Computed values

1. CHNH(ads) → HCN(ads) + H(ads) on RuAl(110) with mixed Al/Ru termination: harmonic transition-state theory on r2SCAN+rVV10//rev-vdW-DF2 (remark: the same calculation in rev-vdW-DF2 missed its lab check on barriers; the slab's lower magnetic state isn't used) base-10 logarithm of the forward reaction rate constant in s⁻¹ at 200 °C 1.8, base-10 logarithm of the forward reaction rate constant in s⁻¹ at 300 °C 3.9, base-10 logarithm of the forward reaction rate constant in s⁻¹ at 400 °C 5.3, log10 of the site-normalized backward rate constant in s⁻¹ at unit coverages, 300 °C -1.6
2. HCOOH* dissociating to HCOO* + H* on Ru(10-15) at 1.2 chd/nm², 1.69 nm² cell, chd: 1,3-cyclohexadiene: harmonic transition-state theory on optB88-vdW//rev-vdW-DF2 (remark: the same calculation in rev-vdW-DF2 missed its lab check on clean surfaces' barriers) base-10 logarithm of the forward reaction rate constant in s⁻¹ at 200 °C 11.9, base-10 logarithm of the forward reaction rate constant in s⁻¹ at 300 °C 12.3, base-10 logarithm of the forward reaction rate constant in s⁻¹ at 400 °C 12.5, log10 of the site-normalized backward rate constant in s⁻¹ at unit coverages, 300 °C 0.1
3. reaction Mo((CH3)3CN)2(N(CH3)2)2* → Mo((CH3)3CN)2(CH3NCH2)(N(CH3)2)* + H* on Mo(321) precovered with 1.8 (CH3)3CN per nm², 1.67 nm² cell: harmonic transition-state theory on RPBE//rev-vdW-DF2 (remark: it may split as it lands; may be too fast, as any rise to the separated fragments isn't counted; the reactant is unbound in this method, so this means little) base-10 logarithm of the forward reaction rate constant in s⁻¹ at 200 °C -7.2, base-10 logarithm of the forward reaction rate constant in s⁻¹ at 300 °C -3.8, base-10 logarithm of the forward reaction rate constant in s⁻¹ at 400 °C -1.4
4. the reaction Ta(HN(CH3)2)(N(CH3)2)2(NH)* → Ta(N(CH3)2)2(NH)* + HN(CH3)2* on N-terminated ε-TaN(10-11): harmonic transition-state theory on r2SCAN+rVV10//rev-vdW-DF2 (remark: the same calculation in rev-vdW-DF2 missed its lab check on barriers) base-10 logarithm of the forward reaction rate constant in s⁻¹ at 200 °C 10.3, base-10 logarithm of the forward reaction rate constant in s⁻¹ at 300 °C 11.1, base-10 logarithm of the forward reaction rate constant in s⁻¹ at 400 °C 11.7, log10 of the site-normalized backward rate constant in s⁻¹ at unit coverages, 300 °C -0.7
5. elementary step CH2OH* + * → HCHO* + H* on Ir(100): harmonic transition-state theory on r2SCAN+rVV10//rev-vdW-DF2 (remark: the same calculation in rev-vdW-DF2 missed its lab check on barriers) base-10 logarithm of the forward reaction rate constant in s⁻¹ at 200 °C 8.2, base-10 logarithm of the forward reaction rate constant in s⁻¹ at 300 °C 9.0, base-10 logarithm of the forward reaction rate constant in s⁻¹ at 400 °C 9.6, log10 of the site-normalized backward rate constant in s⁻¹ at unit coverages, 300 °C 3.0
6. the reaction CNH2* → NH2* + C* on Al-terminated D023-ZrAl3(110): harmonic transition-state theory on optB88-vdW//rev-vdW-DF2 (remark: the same calculation in rev-vdW-DF2 missed its lab check on barriers) base-10 logarithm of the forward reaction rate constant in s⁻¹ at 200 °C 7.4, base-10 logarithm of the forward reaction rate constant in s⁻¹ at 300 °C 8.4, base-10 logarithm of the forward reaction rate constant in s⁻¹ at 400 °C 9.1, log10 of the site-normalized backward rate constant in s⁻¹ at unit coverages, 300 °C -2.9
7. the reaction Hf(N(CH3)2)4(NH2)* → Hf(N(CH3)2)4(NH)* + H* on Hf/N-terminated HfN(100): harmonic transition-state theory on rev-vdW-DF2 (remark: this method missed its lab check on barriers) base-10 logarithm of the forward reaction rate constant in s⁻¹ at 200 °C 2.1, base-10 logarithm of the forward reaction rate constant in s⁻¹ at 300 °C 4.0, base-10 logarithm of the forward reaction rate constant in s⁻¹ at 400 °C 5.4, log10 of the site-normalized backward rate constant in s⁻¹ at unit coverages, 300 °C -2.7
8. reaction Ni(EtCp)* → Ni(cyclo[C(CHCH3)CHCHCHCH])* + H* on Al-terminated Ni2Al3(10-11): harmonic transition-state theory on optB88-vdW//rev-vdW-DF2 (remark: the same calculation in rev-vdW-DF2 missed its lab check on barriers) base-10 logarithm of the forward reaction rate constant in s⁻¹ at 200 °C 3.5, base-10 logarithm of the forward reaction rate constant in s⁻¹ at 300 °C 5.2, base-10 logarithm of the forward reaction rate constant in s⁻¹ at 400 °C 6.4, log10 of the site-normalized backward rate constant in s⁻¹ at unit coverages, 300 °C 2.7
9. step in which adsorbed cyclo[C(CH3)N(CH3)SiHN(CH3)] gives up H to the mixed Ni/Si-terminated NiSi(010) surface (axes b < a < c), leaving cyclo[C(CH3)N(CH3)SiN(CH3)]*: harmonic transition-state theory on RPBE//rev-vdW-DF2 base-10 logarithm of the forward reaction rate constant in s⁻¹ at 200 °C 5.1, base-10 logarithm of the forward reaction rate constant in s⁻¹ at 300 °C 6.5, base-10 logarithm of the forward reaction rate constant in s⁻¹ at 400 °C 7.5, log10 of the site-normalized backward rate constant in s⁻¹ at unit coverages, 300 °C 7.0
10. reaction OH* → H* + O* on Al/Cu-terminated θ-CuAl2(101): harmonic transition-state theory on rev-vdW-DF2 (remark: this method missed its lab check on barriers) base-10 logarithm of the forward reaction rate constant in s⁻¹ at 200 °C 5.7, base-10 logarithm of the forward reaction rate constant in s⁻¹ at 300 °C 6.9, base-10 logarithm of the forward reaction rate constant in s⁻¹ at 400 °C 7.7, log10 of the site-normalized backward rate constant in s⁻¹ at unit coverages, 300 °C 0.3
11. Al(CH3)ClI(ads) → Al(CH3)I(ads) + Cl(ads) on Al/Cu-terminated η2-CuAl(001) in the b < c < a axis setting: harmonic transition-state theory on rev-vdW-DF2 (remark: this method missed its lab check on barriers) base-10 logarithm of the forward reaction rate constant in s⁻¹ at 200 °C 9.1, base-10 logarithm of the forward reaction rate constant in s⁻¹ at 300 °C 9.8, base-10 logarithm of the forward reaction rate constant in s⁻¹ at 400 °C 10.3, log10 of the site-normalized backward rate constant in s⁻¹ at unit coverages, 300 °C 10.8, log10 of the fraction of gas-phase collisions with the surface that lead to reaction at 300 °C 0.0
12. elementary step C2H6* + * → C2H5* + H* on Rh(100): harmonic transition-state theory on rev-vdW-DF2 (remark: this method missed its lab check on barriers) base-10 logarithm of the forward reaction rate constant in s⁻¹ at 200 °C 8.5, base-10 logarithm of the forward reaction rate constant in s⁻¹ at 300 °C 9.1, base-10 logarithm of the forward reaction rate constant in s⁻¹ at 400 °C 9.5, log10 of the site-normalized backward rate constant in s⁻¹ at unit coverages, 300 °C 8.1, log10 of the fraction of gas-phase collisions with the surface that lead to reaction at 300 °C -2.5
13. the reaction Ti(CH3)Cl3* → Ti(CH2)Cl3* + H* on Si-terminated C54-TiSi2(111) precovered with 10.3 Cl per nm², 1.36 nm² cell: harmonic transition-state theory on rev-vdW-DF2 (remark: this method missed its lab check on clean surfaces' barriers; the surface itself rearranges; the layer rearranges into a lower form than its reference; it may split as it lands; the layer has a lower arrangement that the search missed; counts from the reactant's rearranged layer; the top may be too high, as its layer is in a higher form than the reactant's; may include a further rebuilding of the surface; may be too fast, as any rise to the separated fragments isn't counted) base-10 logarithm of the forward reaction rate constant in s⁻¹ at 200 °C -7.0, base-10 logarithm of the forward reaction rate constant in s⁻¹ at 300 °C -3.8, base-10 logarithm of the forward reaction rate constant in s⁻¹ at 400 °C -1.6
14. SiH3Cl* → SiH3* + Cl* on I-precovered, Si-terminated tetragonal MoSi2(112) (5.6 I/nm²), 1.24 nm² cell: harmonic transition-state theory on r2SCAN+rVV10//rev-vdW-DF2 (remark: the same calculation in rev-vdW-DF2 missed its lab check on clean surfaces' barriers; the surface itself rearranges; the barrier may be too high, as the path starts above the reactants' lowest state; the layer rearranges into a higher form than its reference, and a lower one may exist; the search may have missed a lower arrangement of the layer) base-10 logarithm of the forward reaction rate constant in s⁻¹ at 200 °C -5.5, base-10 logarithm of the forward reaction rate constant in s⁻¹ at 300 °C -2.6, base-10 logarithm of the forward reaction rate constant in s⁻¹ at 400 °C -0.6, log10 of the site-normalized backward rate constant in s⁻¹ at unit coverages, 300 °C 0.2
15. reaction Al(CH3)3* → Al(CH3)2* + CH3* on Al/Ni-terminated NiAl(110) precovered with 1.2 dmap per nm², 1.64 nm² cell, dmap: 1-dimethylamino-2-propoxide: harmonic transition-state theory on rev-vdW-DF2 (remark: this method missed its lab check on clean surfaces' barriers; the layer rearranges into a lower form than its reference; counts from the reactant's rearranged layer; the top may be too high, as its layer is in a higher form than the reactant's; the search may have missed a lower arrangement of the layer; may be too fast, as any rise to the separated fragments isn't counted) base-10 logarithm of the forward reaction rate constant in s⁻¹ at 200 °C 8.3, base-10 logarithm of the forward reaction rate constant in s⁻¹ at 300 °C 9.1, base-10 logarithm of the forward reaction rate constant in s⁻¹ at 400 °C 9.7
16. AlHI(ads) → AlH(ads) + I(ads) on IrAl(110) with mixed Al/Ir termination: harmonic transition-state theory on rev-vdW-DF2 (remark: this method missed its lab check on barriers; a bond is so stretched that an adsorbate may be little more than its pieces) base-10 logarithm of the forward reaction rate constant in s⁻¹ at 200 °C 5.0, base-10 logarithm of the forward reaction rate constant in s⁻¹ at 300 °C 6.3, base-10 logarithm of the forward reaction rate constant in s⁻¹ at 400 °C 7.2